Computed values

[r2SCAN+rVV10] OH-terminated amorphous SiO₂ (4.1 OH nm⁻²), band of the bend of OH bonded to Hf and Si (mixed with the Si-O stretch of O bonded to Hf and Si; one mode per cell) at the reacting site after the step O-H* + O-Hf(OH)3* → (O)2Hf(OH)2* + H2O (earlier: HfCl4 binds at O-H and loses Cl as HCl, then H2O replaces the grafted group's Cl with OH, releasing HCl (three times)), computational cell 1.5 nm² in area (remark: not checked against measurements; one small patch, and a learned potential made the glass; the product may have lower forms): integrated IR absorption intensity per cell, polarised along the surface normal = 22 km/mol